Compound; Space group; System; Functional; Remark; Result
Cu2Pd3Mg; -; film, in (10-10) orientation,, t_film ≈ 7 Å, surface ∥ parent {211}_cubic, outermost Cu → Ni; r²SCAN; doubtful: the cell isn't fully relaxed; "density of states within about 0.2 eV of the Fermi level 0.442 states/eV per atom; spin polarisation near the Fermi level -39.43 %; largest spin moment on one atom 1.181 μB"
orthorhombic AgPd3La2P4; C222; -; optB86b-vdW; -; density of states within about 0.4 eV of the Fermi level 0.348 states/eV per atom
tetragonal Bi4Hf5(001) surface; I4/m; 5.7 Å slab; PET-OMat-S (machine-learned potential); -; surface energy 1.03 J/m²
Ba2SnBiO6; Fm-3m; Zr substituting for Sn, 1 in 4; PBEsol; -; substitution energy -4.87 eV
monoclinic WNb2S6; C2/m; -; rVV10; doubtful; density of states within about 0.2 eV of the Fermi level 0.354 states/eV per atom
GaAlAsSb; Cm; (010) surface, 5.3 Å film; HSE06; doubtful: it includes the strain energy of another functional's geometry; surface energy 0.18 J/m²
tetragonal Ru3Ta2Ca; P4/mmm; -; SevenNet-l3i5 (machine-learned potential); -; "elastic constant C44 30.35 GPa; Poisson's ratio (Hill average) 0.360; longitudinal speed of sound in a polycrystal 4.147 km/s; transverse speed of sound in a polycrystal 1.939 km/s; elastic Debye temperature 250.8 K"
orthorhombic CeSr2O4; Pbam; -; HSE06; -; volume 16.2 Å³ per atom
L10 FeNi; P4/mmm; substitutional Sb on the Fe site, substitution level 1/16; r2SCAN+rVV10; doubtful: it includes the strain energy of another functional's geometry; substitution energy 0.59 eV
tetragonal VNi2AgS4; P-42m; substitutional Cd on the vanadium site, substitution level 1/4; PBEsol+DMFT; -; "largest lasting moment of a d shell in the paramagnet 0.391 μB; largest instantaneous moment of a d shell 1.763 μB"
monoclinic Ba2SiSe5; Cm; -; optB88-vdW; -; "calculated widest gap near the Fermi level 1.083 eV; calculated gap between filled and empty levels 1.083 eV"
cubic InIr7; Fm-3m; neutral Ir vacancy (next to 12 Ir), 32-atom supercell, Ir-rich conditions; HSE06; doubtful: it includes the strain energy of another functional's geometry; defect formation energy 3.31 eV
HfFeIr2Co2Ga2; P-4m2; neutral Hf-on-Ir antisite, 32-atom cell, from the pure elements; PBEsol; -; defect formation energy 1.87 eV
orthorhombic Au2K2Cs; Cmc2_1; -; PBEsol; -; elastic Debye temperature 93.30 K
Ti2Se3; P21/m; (010) surface, 8.8 Å film; r²SCAN; -; density of states within about 0.2 eV of the Fermi level 0.516 states/eV per atom
hexagonal Nb3Te4; P6_3/m; substitutional In on the Nb site, substitution level 1/18; r²SCAN; -; "lattice constant a 10.86 Å; lattice constant c 3.726 Å; mean distance from the doped site to its 8 nearest neighbours 3.079 Å; change in volume per atom 2.423 %"
hexagonal Al3PdZr2; P6_3/mmc; substitutional Li on the Pd site, substitution level 1/6; r²SCAN; -; "lattice constant a 5.360 Å; lattice constant c 8.360 Å; mean distance from the doped site to its 6 nearest neighbours 2.641 Å; change in volume per atom 0.320 %"
hexagonal Ti3AsSe3; P6_3/m; -; WC; -; density of states within about 0.4 eV of the Fermi level 0.692 states/eV per atom
triclinic ordered ZrIBr0.5Cl0.5; P1; -; rVV10; -; "hole mass (harmonic mean over directions) 1.032 m_e; shear modulus (Hill average) 15.03 GPa; Young's modulus (Hill average) 37.88 GPa; highest zone-centre vibration of the computed cell 281.9 cm⁻¹; energy of mixing from ZrICl and ZrIBr in the Cm structure 2.023 meV/atom; Poisson's ratio (Hill average) 0.260"
tetragonal Ir6WTa; P4/mmm; neutral Ir-on-Ta antisite, calculated in a cell of 32 atoms; HISS; -; density of states within about 0.4 eV of the Fermi level 0.327 states/eV per atom
CaLaNi4Ge2; P-6m2; (11-20) surface, 8.1 Å film; HSE06; -; work function 3.64 eV
orthorhombic Ni2Cu2RhTa; Imm2; -; rev-vdW-DF2; -; volume 12.4 Å³ per atom
LiVN2; I-42d; neutral V-on-Li antisite, 40-atom cell, from the pure elements; PBEsol; -; defect formation energy 0.37 eV
tetragonal Cr5W4(100) surface; I4/mmm; 8.9 Å slab; r2SCAN+rVV10; -; surface energy 4.12 J/m²
Au4Ga3Sn3; P3m1; neutral Sn vacancy (site 3 of 3), 40-atom cell; r²SCAN; -; "mean outward shift of the defect site's first shell of neighbours 0.025 Å; largest shift of a host atom 0.217 Å"
orthorhombic PtHfGe; Pnma; -; LDA; doubtful: it includes the strain energy of another functional's geometry; energy of formation -0.97 eV per atom
monoclinic Al2B2N3As; Cm; -; PBEsol; -; density of states within about 0.2 eV of the Fermi level 0.132 states/eV per atom
monoclinic PbCdS2; C2/m; -; HSE06; -; "shear modulus (Hill average) 26.94 GPa; Young's modulus (Hill average) 70.75 GPa; Poisson's ratio (Hill average) 0.313; longitudinal speed of sound in a polycrystal 3.818 km/s; transverse speed of sound in a polycrystal 1.992 km/s; elastic Debye temperature 231.8 K"
rhombohedral Co3FeMg2; R-3m; substitutional Zn on the Co site, substitution level 1/12; PBEsol; -; substitution energy -0.22 eV
hexagonal Rh2Cr; P6_3/mmc; -; PBEsol+DMFT; -; "largest lasting moment of a d shell in the paramagnet 0.312 μB; largest instantaneous moment of a d shell 2.075 μB; mass enhancement of the quasiparticles 1.266"
monoclinic ordered In0.75Ga0.25As; Pm; substitutional S on the As site (site 4 of 4), substitution level 1/16; HSE06; doubtful: it includes the strain energy of another functional's geometry; substitution energy 0.38 eV
rhombohedral Al3Cu4(11-20) surface; R3m; 4.1 Å slab; HISS; doubtful; density of states within about 0.2 eV of the Fermi level 0.272 states/eV per atom